Calculations on Ga₃AsP₂O₁₂ (C2) with DFT (LDA) yield an enthalpy of formation of -2.23 eV atom⁻¹. Calculations on ordered Zr₀.₅Ti₀.₅N (1 1 0) (P4/mmm) (6.7 Å film) with rVV10 (remark: doubtful: it includes the strain energy of another functional's geometry) yield a surface energy γ of 1.52 J/m^2. As measured, CdS (phase not stated) has an ionisation energy of 6.7 eV (single crystal, (110) face, 1x1 surface). Calculations on zinc-blende cadmium sulphide (1 1 0) (F4̄3m) (6.3 Å film) with PBE0@PBE yield an ionization energy of 6.94 eV. With DFT (LDA), we obtain for the (100) surface of TiSi (Cmmm) (5.5 Å film) an electronic DOS in a window of about ±0.2 eV centered on the Fermi energy of 0.967 states/eV per atom. With DFT (LDA), we obtain for a neutral Ti-on-Al antisite (next to 8 Al, 2 Mo and 2 Ti) in Ti3MoAl8 (Amm2) (36-atom cell) an electronic DOS in a window of about ±0.4 eV centered on the Fermi energy of 0.570 states/eV per atom. With DFT (LDA), we obtain for P(Ga)⁰ (next to 4 As) in Ga₃AlP₂As₂ (P3m1) (32-atom cell) a calculated energy gap between occupied and unoccupied states of 0.000 eV. With DFT (r2SCAN), we obtain for RuNi (112̄0) (R3̄m) (9.1 Å film) a mean nearest-neighbour (NN) spacing of 2.485 angstrom, a slab thickness between the outermost nuclei of 7.595 angstrom and a shortest interatomic distance of 2.444 angstrom. With r²SCAN+SOC, we obtain for PbBi (1 1 0) (P4/mmm) (7.5 Å film) a calculated E_g of 0.00 eV. Calculations on the (112̄0) surface plane of molybdenum phosphide (MoP) (P6̄m2) (6.4 Å film) with DFT (PBEsol) yield an electronic DOS in a window of about ±0.2 eV centered on the Fermi energy of 0.763 states/eV per atom. With DFT (PBE), we obtain for ordered Ge₀.₃₇₅Si₀.₆₂₅ (P3m1) a calculated largest eigenvalue gap in the neighborhood of the Fermi level of 0.539 eV and a calculated energy gap between occupied and unoccupied states of 0.539 eV. Calculations on Ni3Ga2Sb2 (C2/m) with MACE-MPA-0 (machine-learned potential) yield a frequency of the lowest Γ-point optical mode (negative values denote imaginary frequencies) of 71.50 cm^-1. Calculations on Ti(Ta) (site 3 of 4) in ordered Ta₀.₅Nb₀.₅Sb (P1) (12.5% Ti) with DFT (PBEsol) yield a cell length a of 6.583 angstrom, a unit-cell parameter b of 7.378 angstrom, a c lattice constant of 8.274 angstrom, a mean dopant-site bond length (CN = 6) of 2.752 angstrom and a ΔV/V (per-atom volumes) of -0.147 %. Calculations on Mg(Al) in InAlO₃ (P6₃/mmc) (1 in 6) with DFT (PBE) yield a cell length a of 3.307 angstrom, a c lattice constant of 12.11 angstrom, a mean dopant-site bond length (CN = 5) of 2.061 angstrom and a ΔV/V (per-atom volumes) of 2.059 %. Calculations on H4MgZnO4 (C2/m) with PBE+D4 yield a mixing energy relative to H₂ZnO₂ and H₂MgO₂ in the P3̄m1 structure of -9.848 meV per atom. With DFT (LDA), we obtain for a freestanding sheet of Ti₃SnS₈ (P3̄m1) (1 layer) a calculated E_g of 0.00 eV. With SevenNet-l3i5 (machine-learned potential), we obtain for Co substituting for Si (site 2 of 5) in CSi5 (P3m1) (1 in 20) an energy of substitution of 0.27 eV. Calculations on Zr₆CoAl₂ (P6̄2m) with MACE-MPA-0 (machine-learned potential) yield an enthalpy of formation of -0.35 eV atom⁻¹. Calculations on Ga5PAs4 (R3m) with DFT (LDA) (remark: doubtful: it includes the strain energy of another functional's geometry) yield an enthalpy of formation of -0.33 eV atom⁻¹. Calculations on GaBP₂ (P3m1) with GLLB-SC yield a calculated E_g of 0.79 eV. With DFT (PBE), we obtain for CdZn₃SeSTe₂ (Cm) a cell length a of 8.529 angstrom, a unit-cell parameter b of 8.470 angstrom and a c lattice constant of 5.983 angstrom. With DFT (PBEsol), we obtain for CoAlO₃ (101̄1) (R3̄) (7.9 Å film) an E_vac − E_CBM of 5.74 eV. With PET-OMat-S (machine-learned potential), we obtain for a neutral Al vacancy (site 3 of 4) in CuAl7 (C2/m) (24-atom cell, Al-rich) an E_form of 0.59 eV. With MACE-MPA-0 (machine-learned potential), we obtain for Na₃BiO₄ (1 0 0) (I4̄2m) (13.1 Å film) a surface energy γ of 0.64 J/m^2. With PBE+D3(BJ), we obtain for a neutral Mo vacancy (site 1 of 2) in TiMo3S8 (P-6m2) (36-atom cell, from the pure elements) an E_form of 6.97 eV.